Simulation summary

The Sb_Hf defect in hafnon (HfSiO₄) (charge -2, spin 1/2, about D2d symmetry, nucleus: Si with 4 O at 1.61 to 1.65 Å, 3.03 Å from the atom with the most spin, mean of 2 alike) was studied in DD-PBE0 on HSE06 geometries (remark: this charge is never the stable one), where its integrated spin magnetization in the atom's Voronoi volume equals 0.011 electrons. Si_Y–Vac_O in cubic Y₂O₃ (Ia3̄) (charge -3, C1 symmetry, local vibrational mode: the only one, mainly a stretch of O-Si) was studied in DFT (r2SCAN), where its normalized kinetic energy distribution (KED) weight in the mode for a neighboring O atom 1.77 Å away from the defect's Si equals 0.68 and its kinetic energy distribution (KED) fraction for the Si atom in the defect equals 0.19. The metal atom (of those within 4 Å) whose 1s level changes most at interstitial H (charge +1) in In-Ga-Zn oxide (amorphous, 2:1:2 metal atomic ratio) was studied in r²SCAN ΔSCF (remark: not checked against measurements; a learned potential made the glass; some sites include a lasting rearrangement of the glass), where its site-to-site variation (1σ) in the In 3d core-level shift across the 12 sites where the atom in question is In equals 0.24 eV. Within r²SCAN+rVV10, a gain peak (mostly the umbrella of CH3 bonded to N) in the infrared difference spectrum (after less before, reacting groups only, field normal to the surface, 20 cm-1 line width) of the step Ge-H* + SiMe3(NMe2) → Ge-NMe2* + SiHMe3 on Ge(100)-(2×1):H with one H bonded to each Ge of every dimer (1.3 nm² cell) (remark: not checked against measurements; the product may have lower forms) is found to have an increase in infrared intensity per cell (equivalent single line of the same height) of 2.0 km/mol.